DFT results

We ran r2SCAN+rVV10 on perovskite NaTaO3 ((001) film at +2% biaxial strain, space group P1, pseudocubic axes a ≤ b) (remark: not checked against measurements; the cell is polar, so this may be a frozen ferroelectric's response; the soft mode is very sensitive to the pseudopotentials) and found that its ionic polarisation using formal charges is 11.3 μC/cm2.

We ran r2SCAN+rVV10//rev-vdW-DF2 on Ni(CH<sub>2</sub>CHCH<sub>2</sub>)<sub>2</sub>* → Ni(CH<sub>2</sub>CHCH<sub>2</sub>)(CH<sub>2</sub>CHCH)* + H* on the Ni-terminated (100) surface of δ-Ni<sub>2</sub>Si (b < a < c setting) with 2.9 N(CH<sub>3</sub>)<sub>2</sub>/nm² preadsorbed (simulation cell of 1.05 nm² in the surface plane) (remark: the same calculation in rev-vdW-DF2 missed its lab check on clean surfaces' barriers; the layer rearranges into a higher form than its reference, and a lower one may exist) and found that its TS energy vs. gas-phase reactant is -1.15 eV.

We ran HSE06 on r2SCAN geometries on a Ga atom (neighbours O at 1.83, 1.83, 1.85 and 1.88 Å; nearest metal Ga at 2.88 Å; 1.93 Å from the defect) at an O vacancy (charge +2; the missing O was bonded to 2 Ga and 1 Zn; nearest metals Ga at 1.9 Å, Ga at 2.2 Å, Zn at 2.5 Å, Ga at 3.4 Å and Ga at 3.5 Å) in amorphous Ga-Zn oxide (Ga:Zn = 2:1) (remark: such values missed their lab check; a learned potential made the glass; the sign means little, as η is near 1) and found that its ⁷¹Ga QCC (C_Q) is -24.1 MHz and its EFG asymmetry parameter η is 0.88.

When a nearest-neighbor F<sub>i</sub>–Li<sub>Ga</sub> pair in hexagonal GaN (spin state with total moment 1 μB for defect charge 0 and 0 μB for defect charge -1) is calculated with HISS (remark: the same atoms are lower as another defect; such values missed their lab check), the classical (Franck-Condon) emission energy for radiative electron capture at charge 0 is 1.68 eV, the vertical photoionization energy for electron emission from charge state -1 is 3.45 eV, the vertical emission energy for radiative hole capture at charge state -1 is 0.61 eV and the vertical excitation energy from the VBM to the defect level, initial charge state 0 is 2.38 eV.